Calculated properties

crystal  space group  system  functional  remark  result
Co1 Si1 Ta1  R-3m, no. 166  -  DFT-r2SCAN  doubtful: the gap is so narrow that the bands may be inverted  hole mass (harmonic mean over directions) 1.263 m_e
Ag3 Sn5  Cm, no. 8  -  PET-MAD-S 1.6 (machine-learned potential)  without LO-TO splitting  highest zone-center phonon frequency 153 cm-1
S1 Se1 Si4 Te2 Zr4  Imm2, no. 44  -  MACE-MPA-0 (machine-learned potential)  -  energy relative to the I4mm order 8.050 meV/atom
Pb2SSe  -  sheet  HSEsol  doubtful  electron affinity 2.84 eV
La4 Ni1 O8  Cmmm, no. 65  -  PET-OMat-S (machine-learned potential)  -  volume 14.0 Å³/atom
Fe3Co2Ni7  C2  -2% biaxial strain in the (001) plane  DFT-PBEsol  -  lattice constant a 8.337 Å; lattice constant b 4.846 Å; lattice constant c 6.101 Å; density 9.381 g/cm³; mean distance to the nearest neighbour 2.404 Å; shortest distance from Ni to its first shell of neighbours 2.404 Å
Mn3AsCl2Br  Pm  -1.5% biaxial strain in the (010) plane, other dimensions held  DFT (LDA)  -  net magnetic moment 2.05 μB/atom
Fe4PtPd2Ni3  P4mm  -  DFT (LDA)  -  density of states within about 0.2 eV of the Fermi level 0.938 states/eV per atom; spin polarisation near the Fermi level -41.52 %; largest spin moment on one atom 2.674 μB
Au3 Ca1 Ni2  P6/mmm, no. 191  on the lattice of BaAu3Ni2  DFT-PBEsol  -  elastic constant C13 73.60 GPa; elastic constant C33 178.0 GPa; elastic constant C44 50.17 GPa; largest spin moment on one atom 0.173 μB; Poisson's ratio (Hill average) 0.313; longitudinal speed of sound in a polycrystal 3.641 km/s
Au1 Cu2 Ga1 Se4  I-42m, no. 121  -  PET-MAD-S 1.6 (machine-learned potential)  -  bulk modulus 68 GPa
Be1 Mg3 S2 Se2  R3m, no. 160  -2.25% biaxial strain in the (10-10) plane  TASK  -  hole mass (harmonic mean over directions) 0.746 m_e
As1 B2 Sb1  Cm, no. 8  +2% uniaxial strain along [100]  DFT-HSE06  -  longest distance from As to its first shell of neighbours 2.192 Å; mean transverse strain -0.292 %
Ge2 Se6 Te1  P-31m, no. 162  -  r²SCAN+D3(BJ)  -  volume 24.9 Å³/atom
C1 I2 Sc2  P-3m1, no. 164  -1% biaxial strain in the (0001) plane  HSE06+D3  -  computed band gap 0.56 eV
Ge1 Ni1 Rh1 Si3  P21/m, no. 11  -  optPBE-vdW  doubtful: it includes the strain energy of another functional's geometry  formation energy -0.25 eV/atom
Na3Ba3As2Bi  P-62m  -  evGW0@r²SCAN  -  computed smallest direct gap 1.591 eV